{"compound": "tetragonal IrFe₂Mn", "space_group": "P4/mmm", "method": "DFT (r2SCAN)", "log moment slope with log volume": 0.80, "hydrostatic bulk modulus [GPa]": 182}